Calculated properties

| Formula | Case | Theory | Remark | Result |
|---|---|---|---|---|
| h-BN | Si(B)–H(i), experimental lattice parameters, q = +1, S = 1/2, approximately Cs symmetry | PBEsol on HSE06 geometries | this charge is never the stable one | net spin on all the B atoms 0.11 electrons; net spin on all the H atoms 0.02 electrons; net spin on all the N atoms 0.32 electrons; net spin on all the Si atoms 0.54 electrons |
| 4H-SiC | B(C)–P(C), 4H structure, complex on a C k-site and a second C k-site, net charge +1, spin state S = 1/2, approximate point group C1 | PBEsol on HSE06 geometries | - | net spin on all the B atoms 0.24 electrons; net spin on all the C atoms 0.47 electrons; net spin on all the P atoms 0.08 electrons; net spin on all the Si atoms 0.21 electrons |